Simulation summary

At the DFT (LDA) level, CoNi2Cu(110) (P4mm) (7.1 Å film) shows a net moment of 0.73 μB/atom. According to DFT (r2SCAN), TiSiCSn (P3m1) has a net moment of 0.37 μB/atom. According to DFT (r2SCAN), CoAg (R-3m) has a net moment of 0.92 μB/atom. At the DFT-PBEsol level, L10 PtFe(110) (P4/mmm) (9.5 Å film) shows a net moment of 1.68 μB/atom. According to PW91, the (001) surface of Co (Fm-3m) (8.8 Å film) has a net moment of 1.72 μB/atom. According to DFT (LDA), MnZn(110) (Pm-3m) (8.5 Å film) (remark: not the ground state) has a net moment of 1.46 μB/atom. At the DFT-PBEsol level, Rb4MoS4 (P-43m) shows a net moment of 0.22 μB/atom. According to r2SCAN+rVV10, TiTaO4 (Cmmm) has a net moment of 0.13 μB/atom.